Calculated properties

Task: estimate the MACE-MPA-0 (machine-learned potential) result for FeMnNb2 (P4/mmm).
Answer: elastic constant C44 63.47 GPa, Poisson's ratio from the Hill-averaged bulk and shear moduli 0.348, polycrystalline P-wave velocity 5.944 km/s, polycrystalline shear wave velocity 2.866 km/s and Debye characteristic temperature from elastic data 394.2 K

Q: What does GFN1-xTB (tight binding) give for Al4Ga2NAs5 (P3m1) (remark: doubtful: the cell is unstable against strain in DFT)?
A: The elastic constant C44 is 21.46 GPa, the Poisson's ratio from the Hill-averaged bulk and shear moduli is 0.324, the estimated Vickers hardness (empirical correlation) is 4.052 GPa, the polycrystalline P-wave velocity is 4.925 km/s, the polycrystalline shear wave velocity is 2.511 km/s and the Debye characteristic temperature from elastic data is 305.2 K.

Q: What does PET-OMat-S (machine-learned potential) give for Ag5MgP (P4/mmm)?
A: The elastic constant C44 is 22.43 GPa, the Poisson's ratio from the Hill-averaged bulk and shear moduli is 0.369, the polycrystalline P-wave velocity is 3.707 km/s, the polycrystalline shear wave velocity is 1.688 km/s and the Debye characteristic temperature from elastic data is 214.3 K.

Task: estimate the PBE+D3(BJ) result for AgLaSeTe (R3m) (remark: doubtful: the cell's symmetry or starting geometry may have kept it from a lower structure).
Answer: elastic constant C44 8.71 GPa

Q: What does MACE-MPA-0 (machine-learned potential) give for SnGe3Si8 (P3m1)?
A: The elastic constant C44 is 35.38 GPa, the Poisson's ratio from the Hill-averaged bulk and shear moduli is 0.269, the estimated Vickers hardness (empirical correlation) is 6.196 GPa, the polycrystalline P-wave velocity is 6.109 km/s, the polycrystalline shear wave velocity is 3.432 km/s and the Debye characteristic temperature from elastic data is 404.0 K.

Task: estimate the MACE-MPA-0 (machine-learned potential) result for Ge2V3C3Sn2 (P3m1).
Answer: elastic constant C44 18.79 GPa, Poisson's ratio from the Hill-averaged bulk and shear moduli 0.395, polycrystalline P-wave velocity 4.588 km/s, polycrystalline shear wave velocity 1.909 km/s and Debye characteristic temperature from elastic data 252.7 K

Task: estimate the PET-MAD-S 1.6 (machine-learned potential) result for Al5PAs2Sb2 (R3m).
Answer: elastic constant C44 31.67 GPa, Poisson's ratio from the Hill-averaged bulk and shear moduli 0.264, estimated Vickers hardness (empirical correlation) 5.199 GPa, polycrystalline P-wave velocity 5.368 km/s, polycrystalline shear wave velocity 3.041 km/s and Debye characteristic temperature from elastic data 344.6 K

Task: estimate the PBEsol result for Li2AuGa (F-43m).
Answer: elastic constant C44 59.59 GPa and Poisson's ratio from the Hill-averaged bulk and shear moduli 0.302